Computed values

Compound & Functional & r_Zn–Si (new bond in product 1) [Å] & First-product Mayer bond order for the newly created Zn–Si bond & net atomic charge of Zn in the first product by Hirshfeld partitioning [e] & new Si–Cl bond length in the second product [Å] & Mayer bond order of the new Si-Cl bond in the second product & Partial atomic charge of silicon in the second product (Hirshfeld method) [e] \\
\hline
silylation channel of the gas-phase ZnCl$_2$ + Si$_2$Cl$_6$ reaction leading to Zn(SiCl$_3$)Cl + SiCl$_4$ & ωB97X-D3(BJ) & 2.33 & 0.90 & 0.45 & 2.02 & 1.25 & 0.34 \\